Calculated properties

KNa2B3O6 [C2/c] by HSE06, on the structure from r²SCAN → ε∞ (HSE06) 2.30
TlC2O2 [C2/m] by HSE06, on the structure from r²SCAN → ε∞ (HSE06) 3.71
BeSiAs2 [P-4m2] by HSE06, on the structure from r²SCAN → ε∞ (HSE06) 9.48
dilithium cyanamide [I4/mmm] by HSE06, on the structure from r²SCAN → ε∞ (HSE06) 2.61
sodium tetrafluoroaurate(III) [I4/mcm] by HSE06, on the structure from r²SCAN → ε∞ (HSE06) 2.38
K2Pb2Si2O7 [P-3m1] by HSE06, on the structure from r²SCAN → ε∞ (HSE06) 3.27
α-quartz BeF2 [P3121] by HSE06, on the structure from r²SCAN+rVV10 → ε∞ (HSE06) 1.80
LaPO4 [P21/c] by HSE06, on the structure from r²SCAN → ε∞ (HSE06) 3.18
BiTaO2F4 [I-4m2] by HSE06, on the structure from r²SCAN → ε∞ (HSE06) 3.70
Pt(CN)2 [Cm] by HSE06, on the structure from r²SCAN → ε∞ (HSE06) 3.26
NaLiF2 [P-4m2] by HSE06, on the structure from r²SCAN+rVV10 → ε∞ (HSE06) 1.70
beryllium polyphosphate [C222_1] by HSE06, on the structure from r²SCAN+rVV10 → ε∞ (HSE06) 2.17
RbCaLu(CN2)F4 [Pnma] by HSE06, on the structure from r²SCAN → ε∞ (HSE06) 2.36
Cs3Sc3Hf2S10 [Cm] by HSE06, on the structure from r²SCAN+rVV10 → ε∞ (HSE06) 4.78